Computed values

We ran DFT-PBEsol on niobium disulphide (P4_2/mnm) and found that its density of states within about 0.2 eV of the Fermi energy is 0.502 states/eV per atom. When niobium metal (111) (5.6 Å film) is calculated with DFT-PBEsol, the density of states within about 0.2 eV of the Fermi energy is 0.828 states/eV per atom. We ran DFT (LDA) on Heusler GaPd2Li (110) (4.2 Å film) and found that its density of states within about 0.2 eV of the Fermi energy is 0.363 states/eV per atom. We ran DFT-PBEsol on the (11-20) surface of TaWN2 (P-6m2) (5.8 Å film) and found that its density of states within about 0.2 eV of the Fermi energy is 0.580 states/eV per atom. When the (100) surface of costibite CoSbS (Pmn21) (7.2 Å film) is calculated with DFT-PBEsol, the density of states within about 0.2 eV of the Fermi energy is 0.745 states/eV per atom. When Mo2W (Fmmm) is calculated with DFT-PBEsol, the density of states within about 0.2 eV of the Fermi energy is 0.569 states/eV per atom. We ran PBE+D3 on SnCuO2 (P4mm) and found that its density of states within about 0.2 eV of the Fermi energy is 0.332 states/eV per atom and its Fermi velocity averaged over the Fermi surface is 3.937 10⁵ m/s. When hcp metallic lead is calculated with DFT-PBE, the density of states within about 0.2 eV of the Fermi energy is 0.579 states/eV per atom. When the (111) surface of L12 Fe3Ga (Pm-3m) (4.2 Å film) is calculated with DFT-PBEsol, the density of states within about 0.2 eV of the Fermi energy is 1.208 states/eV per atom, the spin polarization near E_F is -63.54 % and the largest single-site spin moment (m_max) is 2.447 μ_B. When GST124 (10-11) (R-3m) (11.0 Å film) is calculated with DFT (r2SCAN), the density of states within about 0.2 eV of the Fermi energy is 0.298 states/eV per atom. We ran DFT-PBE on a (111) film of Ni3Fe (about 8 Å thick, with Co for the outermost Ni) and found that its density of states within about 0.2 eV of the Fermi energy is 0.985 states/eV per atom and its largest single-site spin moment (m_max) is 2.763 μ_B. We ran DFT (LDA) on the (10-10) surface of InTe (P63/mmc) (15.0 Å film) (remark: doubtful) and found that its density of states within about 0.2 eV of the Fermi energy is 0.357 states/eV per atom. When a 2D sheet of ordered W0.5Mo0.5Te2 (Pmn2_1) (2 layers) is calculated with optB86b-vdW, the density of states within about 0.2 eV of the Fermi energy is 0.231 states/eV per atom. We ran DFT (LDA) on iron palladium (11-20) (R-3m) (5.3 Å film) and found that its density of states within about 0.2 eV of the Fermi energy is 0.865 states/eV per atom, its spin polarization near E_F is -70.64 % and its largest single-site spin moment (m_max) is 3.113 μ_B. When the (110) surface of MoGeSi (I4mm) (6.9 Å film) is calculated with DFT-PBEsol, the density of states within about 0.2 eV of the Fermi energy is 0.715 states/eV per atom. When fluorite-type nickel disilicide (111) (9.4 Å film) is calculated with DFT (r2SCAN), the density of states within about 0.2 eV of the Fermi energy is 0.320 states/eV per atom.